Calculated properties

| Compound | Space group | Functional | Calculated band gap Eg [eV] |
|---|---|---|---|
| As3Mg2PSi2 | C2 | DD-r2SCANH with spin-orbit coupling | 2.0 |
| O4TaZr | P21/c | DFT-HSE06 | 0.8 |